Computed values

| Compound | Symmetry | Case | Method | Remark | Result |
|---|---|---|---|---|---|
| the reaction HCOOH* + Cl* → HCOO* + HCl* on Mo(110) precovered with 5.3 Cl per nm² | - | 1.12 nm² cell | harmonic transition-state theory on RPBE//rev-vdW-DF2 | an adsorbed state may be short-lived; the layer rearranges into a higher form than its reference, and a lower one may exist; only an estimate, as no saddle converged | log10 of the reverse reaction rate per site in s⁻¹ at unit coverages and 300 °C 7.1 |
| 4H-NaTaO3 | - | relaxed to zero stress | r²SCAN+rVV10 | not checked against measurements; the 4H hexagonal cell's phonons weren't tested | energy difference ΔE relative to the perovskite structure 740.1 meV per formula unit |
| dipolar dissociation (DD) channel e⁻ + Ge(SH)4 → [SH]⁻ + [Ge(SH)3]⁺ + e⁻ (gas phase) | - | - | B2GP-PLYP-D3(BJ)//ωB97X-D3(BJ) | not checked against measurements | thermochemical threshold at 0 K 7.85 eV |
| the reaction Ir(EtCp)(cod)* → Ir(EtCp)* + cod* on Si-terminated IrSi(011) (axes b < a < c) | - | cod: 1,5-cyclooctadiene | harmonic transition-state theory on r²SCAN+rVV10//rev-vdW-DF2 | the same calculation in rev-vdW-DF2 missed its lab check on barriers; the path may rise further; the barrier may be far too high, as the path may not begin at the reactant's lowest pose; only an estimate, as no saddle converged | log10 of the forward rate coefficient in s⁻¹ at 200 °C 5.6; log10 of the forward rate coefficient in s⁻¹ at 300 °C 6.7; log10 of the forward rate coefficient in s⁻¹ at 400 °C 7.5; log10 of the reverse reaction rate per site in s⁻¹ at unit coverages and 300 °C -16.4; common logarithm of the reaction probability per molecule striking the surface from the gas at 300 °C 0.0 |
| product complex of the gas-phase protolysis Ir(C2H4)2Cp + HI → Ir(C2H4)2I + CpH | - | singlet spin state | PW6B95-D3(BJ)//ωB97X-D3(BJ) | not checked against measurements | H_rel (298 K, separated reactants as zero) -42.5 kJ mol⁻¹ |
| OH-terminated a-MoO3 (4.1 OH/nm²) as a model for molybdenum native oxide | - | bis(tert-butylimido)bis(dimethylamido)molybdenum adsorbed, at a gas pressure of 10 Pa, in a 1.46 nm² simulation cell | transition-state theory on rev-vdW-DF2//r²SCAN+rVV10 | not checked against measurements; an electron probably moves on adsorption; one patch of a glass that a learned potential made; the adsorbed molecule is an ion | log10 θ_mol,eq (fractional, non-reactive) at 250 °C -4.9 |
| cleavage of the Ge–H bond in the Ge(SiH3)2F–H cluster model of SiGe by OH⁻ in aqueous solution | - | extra explicit waters: 3, etchant: 1 M, mechanism: associative | ωB97M-V/C-PCM//B3LYP-D4 | this method missed its lab check; in ωB97M-V/SMD it lies below a neighboring minimum, so is no barrier from that side | ΔG(separated reactants → TS1) for Ge-O formation with 2 H transfers at 25 °C 27.4 kJ mol⁻¹ |
| (CH3)3SiCl adsorbed on bare Co(0001) | - | coverage 1.19 per nm², reacted: split into SiC2H6 (on Co), CH3 (on Co) and Cl (on Co), 1 Si-C and 1 Si-Cl bonds opened | r²SCAN+rVV10 | this method missed its lab check; other products may be lower | reactive adsorption energy relative to the gas-phase molecule (negative = exothermic) -1.54 eV |
| amorphous indium gallium zinc oxide with an atomic ratio of In:Ga:Zn = 2:1:1 | - | O atom (bonded to 2 In and 1 Ga at 1.86 to 2.14 Å), defect-free quenched configuration #1 | DFT (r2SCAN) | such values missed their lab check; a learned potential made the glass | ¹⁷O QCC (C_Q) 5.81 MHz; electric field gradient asymmetry parameter 0.27 |
| monoclinic ZrO2 | - | substitutional Al impurity at the Zr site (Al_Zr), charge 0, spin 1/2, about C1 symmetry, nucleus: Zr with 7 O at 2.04 to 2.30 Å, 4.77 Å from the atom with the most spin | r²SCAN on HSE06 geometries | a lower, rearranged state exists | ⁹¹Zr quadrupole coupling constant CQ -28.0 MHz; local spin population from Voronoi analysis 0.001 electrons |
| single H adatom on bare rutile TiO2(110) | - | - | transition-state theory on rev-vdW-DF2 | the same calculation in r2SCAN+rVV10 missed its lab check on barriers; depends on the slab's thickness; the prefactor is assumed, and may be tenfold off | Γ_hop per path in the easiest direction at 25 °C 1.4e-06 s⁻¹; Γ_hop per path in the easiest direction at 100 °C 0.0099 s⁻¹; Γ_hop per path in the easiest direction at 250 °C 260 s⁻¹; Γ_hop per path in the easiest direction at 400 °C 77000 s⁻¹ |
| InGaZnO4 | P2/m | N on O's site next to Zn on Ga's site, Ga and Zn ordered in rows, charge +3, spin 1/2, on the O site with 1 Ga and 3 In at a mean 2.15 Å, about C1 symmetry, nucleus: In with 6 O at 2.12 to 2.32 Å, 3.07 Å from the atom with the most spin | PBEsol on HSE06 geometries | - | CQ(¹¹⁵In) 180 MHz; local spin population from Voronoi analysis 0.005 electrons |